Calculated properties

zircon-type HfSiO₄, Si_Hf, total magnetic moment 0 μB for q = 0 and 1 μB for q = -1 | DD-r²SCAN (remark: such barriers missed their lab check, and real ones can be far lower) | Marcus electron-capture barrier, q = 0: 0.02 eV
surface-hydroxylated (0001) α-Al₂O₃ (areal density of bridging OH = 15.3 nm⁻²), surface O atom (bonded to H and 2 Al, and to W of the adsorbate; donating 2 H bonds to O; 0.2 Å above the adsorbate-free surface's top heavy atom) beside the adsorbed product of the step W(CO)6 → W(CO)5* + CO, surface coverage 0.73 nm⁻² | r²SCAN+rVV10 (remark: the product may have lower forms) | O–H bond length: 0.98 angstrom | shortest O–Al bond: 1.88 angstrom | longest O-Al bond distance: 2.11 angstrom | O–W bond length to the adsorbate: 2.36 angstrom | shortest H···acceptor distance for H-bonds donated to O: 2.05 angstrom
rutile SnO2 (P42/mnm), Ga on Sn's site next to Sb on Sn's site, charge +1, spin 1/2, about Cs symmetry, nucleus: Sn with 6 O at 2.05 to 2.09 Å, 4.72 Å from the atom with the most spin, mean of 2 alike | r²SCAN on HSE06 geometries (remark: the isotropic part lacks core polarization) | a_iso(¹¹⁹Sn): 37.2 MHz | A_dip(¹¹⁹Sn) (A∥ = A_iso + 2A_dip): -0.51 MHz
Rh(MeCp)(chd) adsorbed on Rh(111) precovered with 7.6 O per nm², 1.57 nm² cell, chd: 1,3-cyclohexadiene | rev-vdW-DF2 (remark: this method missed its lab check on clean surfaces; includes a transfer of charge that depends on the cell, and is probably overstated; the layer has a lower arrangement that the search missed; the search may have missed a lower arrangement of the layer; it binds differently on the clean surface) | weakening of adsorption relative to the clean surface (positive if weaker): 0.19 eV